Computed values

Q: What does GGA-PBEsol give for hexagonal ZrAuIn (space group P6$_{3}$mc, No. 186)?
A: The density of states within about 0.2 eV of the Fermi level is 0.321 states/eV per atom, the shear modulus (Hill average) is 54.08 GPa, the Young's modulus (Hill average) is 139.9 GPa, the elastic constant C11 is 217.7 GPa, the elastic constant C12 is 112.5 GPa and the elastic constant C13 is 71.19 GPa.

Task: estimate the r²SCAN result for substitutional Zr on the Hf site (site 2 of 2) in triclinic Hf$_{3}$Ta$_{4}$C$_{7}$ (space group P$\bar{1}$, No. 2) (1/6 substitution).
Answer: substitution energy 0.14 eV

Q: What does PET-OMat-S (machine-learned potential) give for the tetragonal Co$_{2}$PtNi$_{2}$(1 1 0) surface (space group I4/mmm, No. 139) (7.3 Å thick layer)?
A: The surface energy is 2.23 J/m².

Task: estimate the HSE result for tetragonal PdAuAgCu (space group P4mm, No. 99).
Answer: density of states within about 0.4 eV of the Fermi level 0.197 states/eV per atom

Q: What does r²SCAN give for a (010) slab of PbO$_{2}$ (thickness ~15 Å, S replacing the outermost O atoms)?
A: The work function is 6.30 eV.

Task: estimate the HSE result for the orthorhombic Ti$_{6}$CO$_{2}$(0 0 1) surface (space group Pnnm, No. 58) (4.4 Å thick layer).
Answer: computed band gap 0.00 eV

Task: estimate the HSE result for the cubic CaLaZnIn(1 1 0) surface (space group F$\bar{4}$3m, No. 216) (8.0 Å thick layer).
Answer: work function 3.44 eV

Task: estimate the GGA-PBEsol result for orthorhombic Fe$_{3}$Ni$_{4}$Ga (space group Fmmm, No. 69).
Answer: volume 11.0 Å³ per atom

Q: What does GGA-PBEsol give for substitutional Zn on the In site (site 1 of 2) in tetragonal Pd$_{12}$In$_{3}$Sn (space group P4/mmm, No. 123) (1/6 substitution)?
A: The substitution energy is 0.70 eV.

Q: What does rVV10 give for neutral H in an interstitial position in trigonal CoTcCl$_{6}$ (space group P$\bar{3}$1m, No. 162) (supercell size: 24 atoms) (remark: doubtful)?
A: The computed gap between filled and empty levels is 0.140 eV.

Q: What does r²SCAN give for a neutral P-site vacancy (site 3 of 8) in monoclinic In$_{3}$GaAl$_{4}$P$_{8}$ (space group Pm, No. 6) (32 atoms per supercell, pure elements as reference) (remark: doubtful)?
A: The formation energy is 3.45 eV.

Q: What does vdW-DF2 give for the (101) surface of Ir3Si (space group I4/mcm) (4.4 Å film)?
A: The computed band gap is 0.00 eV.

Q: What does r²SCAN+rVV10+SOC give for substitutional P on the Se site (6-fold site) in monoclinic Y$_{4}$Se$_{3}$O$_{2}$ (space group C2/m, No. 12) (1/9 substitution)?
A: The density of states within about 0.4 eV of the Fermi level is 0.265 states/eV per atom.

Task: estimate the GGA-PBEsol result for a neutral Hf interstitial in monoclinic La$_{2}$HfO$_{5}$ (space group C2/c, No. 15) (48 atoms per supercell, pure elements as reference).
Answer: formation energy 3.74 eV

Task: estimate the SevenNet-0 (machine-learned potential) result for tetragonal CaNbIr$_{2}$Al (space group I$\bar{4}$m2, No. 119).
Answer: bulk modulus 130 GPa

Q: What does HSE give for substitutional Cd on the Tl site (site 1 of 2) in monoclinic AcYTl$_{2}$Se$_{4}$ (space group P2/m, No. 10) (1/8 substitution) (remark: doubtful: a hybrid seldom loses a moment, so this one has probably kept a false state from its start)?
A: The computed widest gap near the Fermi level is 1.187 eV, the computed gap between filled and empty levels is 0.000 eV, the net spin moment of the cell is 0.000 μB and the largest spin moment on one atom is 0.000 μB.

Q: What does GGA-PBEsol give for cubic WO$_{3}$?
A: The computed widest gap near the Fermi level is 0.580 eV and the computed gap between filled and empty levels is 0.580 eV.
In experiments on WO3 (phase not stated), the band gap is 2.8 eV (orthorhombic).

Task: estimate the r²SCAN result for a neutral Sb vacancy in Ti4N2PSb (space group P-6m2) (32-atom cell).
Answer: mean outward shift of the defect site's first shell of neighbours 0.003 Å and largest shift of a host atom 0.030 Å

Q: What does HSE give for substitutional Cd on the Ti site in tetragonal TiPd$_{2}$ (space group I4/mmm, No. 139) (1/9 substitution)?
A: The substitution energy is 1.44 eV.

Q: What does r²SCAN+D3(BJ) give for a 2D sheet of trigonal HfSn$_{2}$S$_{6}$ (space group P$\bar{3}$1m, No. 162) (2-layer-thick film)?
A: The ionization potential is 7.15 eV.

Task: estimate the r²SCAN result for substitutional Ni on the Zn site (next to 6 La and 3 Mg) in trigonal MgLaZn (space group P31m, No. 157) (1/9 substitution).
Answer: density of states within about 0.4 eV of the Fermi level 0.808 states/eV per atom

Q: What does r²SCAN give for Mo substituting for Mn in MnFePtNi5 (space group Pmmm) (1 in 4)?
A: The lattice constant a is 3.588 Å, the lattice constant b is 5.132 Å, the lattice constant c is 5.134 Å, the mean distance from the doped site to its 12 nearest neighbours is 2.563 Å and the change in volume per atom is 0.672 %.

Q: What does GGA-PBEsol give for the orthorhombic CaCuP$_{2}$(1 0 0) surface (space group Cmcm, No. 63) (10.2 Å thick layer)?
A: The density of states within about 0.2 eV of the Fermi level is 0.347 states/eV per atom.

Task: estimate the vdW-DF-cx result for the orthorhombic Pd$_{4}$Te(0 1 0) surface (space group Fdd2, No. 43) (13.2 Å thick layer).
Answer: density of states within about 0.2 eV of the Fermi level 0.680 states/eV per atom

Task: estimate the r²SCAN result for the rhombohedral SnZrBr$_{6}$(11$\bar{2}$0) surface (space group R$\bar{3}$, No. 148) (10.2 Å thick layer).
Answer: mean distance to the nearest neighbour 2.595 Å, distance between the film's outermost nuclei 10.40 Å and shortest distance between two atoms 2.512 Å

Q: What does BEEF-vdW give for the (001) surface of Fe2Rh2Pt5 (space group Fmmm) (11.5 Å film)?
A: The density of states within about 0.2 eV of the Fermi level is 1.105 states/eV per atom, the spin polarisation near the Fermi level is -5.64 % and the largest spin moment on one atom is 3.261 μB.

Q: What does vdW-DF give for the rhombohedral Ge$_{2}$Si$_{7}$C(11$\bar{2}$0) surface (space group R3m, No. 160) (5.6 Å thick layer) (remark: doubtful: it includes the strain energy of another functional's geometry)?
A: The surface energy is 1.01 J/m².

Task: estimate the r²SCAN+D3(BJ) result for the hexagonal YPdZn(10$\bar{1}$0) surface (space group P$\bar{6}$2m, No. 189) (6.2 Å thick layer).
Answer: work function 3.20 eV

Q: What does r²SCAN+D3(BJ)-ATM give for a neutral O-site vacancy (2-fold site) in trigonal Rb$_{3}$NaRu$_{2}$O$_{8}$ (space group P$\bar{3}$m1, No. 164) (supercell size: 42 atoms)?
A: The net spin moment of the cell is 12 μB and the largest spin moment on one atom is 1.012 μB.

Q: What does r²SCAN give for a neutral La-site vacancy (site 2 of 2) in monoclinic La$_{3}$Pt$_{4}$Ge$_{2}$ (space group C2/m, No. 12) (supercell size: 27 atoms)?
A: The density of states within about 0.4 eV of the Fermi level is 0.632 states/eV per atom.

Task: estimate the GGA-PBEsol result for orthorhombic NiAu$_{6}$Cu$_{5}$ (space group Immm, No. 71).
Answer: elastic Debye temperature 221.4 K

Task: estimate the r²SCAN result for a (11$\bar{2}$0) slab of AgZnGa (thickness ~9 Å, Li replacing the outermost Ag atoms).
Answer: computed band gap 0.00 eV